Computed values

We ran DFT-r2SCAN on an N vacancy with added H and F near the interface of Al2O3 on GaN(0001) (1.5 Å into the GaN from interface 1, the Ga face, (0001), of GaN against Al2O3) (remark: one site in one model; not checked against measurements) and found that its binding energy (positive if bound) relative to free H and F atoms, charge 0 before and after is 6.48 eV, its binding energy (positive if bound) relative to free H and F atoms, charge -1 before and after is 7.14 eV and its binding energy (positive if bound) relative to free H and F atoms, charge -2 before and after is 7.46 eV.